GB diffusion of C in fcc Cu, Σ9 (221)[1-10] symmetric tilt boundary | RPBE (remark: the same calculation in r2SCAN missed its lab check) | C interstitial migration barrier along [1-10]: 0.28 eV | C interstitial migration barrier along [11-4]: 0.98 eV